With r2SCAN+rVV10, we obtain for the band of the rock of CH3 bonded to N (the lower in wavenumber of 2 such; 2 modes per cell) at the reacting site before the step N-Hf(NH2)(NEtMe)2* + NH3 → N-Hf(NH2)2(NEtMe)* + HNEtMe (earlier: Hf(NEtMe)4 binds at N-H and loses NEtMe as HNEtMe, then NH3 replaces the grafted group's NEtMe with NH2, releasing HNEtMe) on β-Si3N4(0001) with 6.0 NH2 and 6.0 NH per nm² (1.5 nm² cell) (remark: not checked against measurements) an infrared intensity (per cell, field normal to the surface) of 0.7 km/mol.
Calculations on the band of the antisymmetric deformation of CH3 bonded to C (6 modes per cell) at the reacting site after the step O-HfCl3* + tBuOH → O-HfCl2(OtBu)* + HCl (earlier: HfCl4 binds at O-H and loses Cl as HCl) on hydroxylated α-cristobalite SiO2(101) (single silanols, 4.9 OH/nm²) (1.6 nm² per periodic cell) with DFT-PBEsol (remark: not checked against measurements; the product may have lower forms; rough, from few k-points) yield an infrared intensity (per cell, summed over both in-plane directions) of 9.8 km/mol.
Calculations on the band of the rock of CH3 bonded to N (mixed with the antisymmetric N-C stretch of CH3 bonded to N; the 4th highest in wavenumber of 4 such; one mode per cell) at the reacting site before the step NMe2* + H* → HNMe2 (earlier: HNMe2 dissociates at a bond to H) on Mo(110) (clean) (1.1 nm² per periodic cell) with rev-vdW-DF2 (remark: not checked against measurements) yield an infrared intensity (per cell, field normal to the surface) of 0.0 km/mol.
With rev-vdW-DF2, we obtain for the band of the C-C stretch of CH bonded to two C and Rh (mixed with the bend of CH bonded to two C and Rh; the higher in wavenumber of 2 such; 2 modes per cell) at the reacting site before the step C5H5* + H* → CpH (earlier: CpH dissociates at a bond to H) on bare Rh(111) (1.0 nm² cell) (remark: not checked against measurements) an infrared intensity (per cell, field normal to the surface) of 0.0 km/mol.
Calculations on the band of the bend of OH bonded to In and Zn (the lower in wavenumber of 2 such; one mode per cell) at the reacting site before the step O-H* + O-SiH2(NEt2)* → (O)2SiH2* + HNEt2 (earlier: SiH2(NEt2)2 binds at O-H and loses NEt2 as HNEt2) on amorphous InGaZnO4 surface model (OH coverage = 6.9 nm⁻²) (1.2 nm² per periodic cell) with DFT-PBEsol (remark: not checked against measurements; one small patch, and a learned potential made the glass; less sure, as it couples to atoms that were held; rough, from few k-points) yield an infrared intensity (per cell, summed over both in-plane directions) of 120 km/mol.
Calculations on the band of the bend of SiH bonded to three Si (4 modes per cell) beside the reacting site before the step SiH2Cl2(g) → SiHCl2* + H* (at two neighbouring top atoms (bare Si and bare Si)) on otherwise hydrogen-terminated Si(111) surface (1.2 nm² per periodic cell) with r2SCAN+rVV10 (remark: not checked against measurements) yield an infrared intensity (per cell, field normal to the surface) of 0.0 km/mol.
With DFT-PBEsol, we obtain for the band of the skeletal bend at N bonded to two C, Hf and Ir (mixed with the Hf-N stretch of N bonded to two C, Hf and Ir; the higher in wavenumber of 2 such; one mode per cell) at the reacting site after the step Hf(NMe2)4 → Hf(NMe2)3* + NMe2* on bare Ir(111) (1.0 nm² cell) (remark: not checked against measurements; the product may have lower forms) an infrared intensity (per cell, field normal to the surface) of 0.1 km/mol.
With DFT-PBEsol, we obtain for the band of the O-H stretch of OH bonded to three La (the higher in wavenumber of 2 such; one mode per cell) at the reacting site before the step O-H* + O-HfCl3* → (O)2HfCl2* + HCl (earlier: HfCl4 binds at O-H and loses Cl as HCl) on hexagonal La2O3(0001) hydroxylated to 10.0 OH groups per nm² (1.2 nm² per periodic cell) (remark: not checked against measurements; one of several forms of this termination) an infrared intensity (per cell, field normal to the surface) of 12 km/mol.
Calculations on the band of the Al-Cl stretch of Cl bonded to Al and Mo (the higher in wavenumber of 2 such; 2 modes per cell) at the reacting site after the step MoCl4* → MoCl3* + Cl* (earlier: MoCl5 dissociates at its bond to Cl) on Al(111) (clean) (1.1 nm² per periodic cell) with DFT-PBEsol (remark: not checked against measurements; the product may have lower forms) yield an infrared intensity (per cell, field normal to the surface) of 19 km/mol.
With DFT-PBEsol, we obtain for the band of the symmetric Si-C stretch of CH3 bonded to Si (one mode per cell) at the reacting site after the step O-H* + O-SiMe2(NMe2)* → (O)2SiMe2* + HNMe2 (earlier: SiMe2(NMe2)2 binds at O-H and loses NMe2 as HNMe2) on OH-terminated α-Al2O3(0001) with 15.3 bridging OH nm⁻² (1.4 nm² per periodic cell) (remark: not checked against measurements; the product may have lower forms; rough, from few k-points) an infrared intensity (per cell, summed over both in-plane directions) of 7.0 km/mol.
Calculations on the band of the Ru-C stretch of CH bonded to two C, Pt and Ru (mixed with the skeletal bend at CH bonded to two C, Pt and Ru; 2 modes per cell) at the reacting site after the step Pt(MeCp)Me3 → C9H15Pt* + H* (Pt(MeCp)Me3 dissociates at a C-H bond of the ring's methyl) on Ru(0001) (clean) (1.0 nm² per periodic cell) with DFT-PBEsol (remark: not checked against measurements; the product may have lower forms) yield an infrared intensity (per cell, field normal to the surface) of 11 km/mol.